First-principles data

1. Ba<sub>4</sub>As<sub>2</sub>Se (I-42d), (001) surface: r2SCAN meta-GGA (remark: may be polar) surface formation energy 0.63 J/m2
2. AgCeP<sub>4</sub>O<sub>12</sub> (P2<sub>1</sub>/c): r2SCAN+U E<sub>form</sub> -2.55 eV atom⁻¹
3. ordered Ta<sub>0.5</sub>Nb<sub>0.5</sub>O<sub>2</sub> (C2/c): HSE06 hybrid DFT calculated lowest direct bandgap 1.33 eV, D<sub>calc</sub> 8.14 g/cm³
4. Bi<sub>3</sub>SnPd<sub>12</sub> (P4/mmm), (114) surface: r2SCAN meta-GGA surface formation energy 0.92 J/m2